DFT results

amorphous form of InGaZnO<sub>4</sub>, Ga atom (bonded to 4 O; 3.48 Å from the defect) at an O vacancy holding one H (charge +1; as H on metal; the missing O was bonded to 1 In and 3 Ga; nearest metals Ga at 2.0 Å, Ga at 2.3 Å, Ga at 2.4 Å, In at 2.5 Å and Ga at 3.7 Å)
functional: r²SCAN
remark: such values missed their lab check; a learned potential made the glass
quadrupole coupling C_Q of ⁷¹Ga: 17.5 MHz
field-gradient asymmetry η: 0.76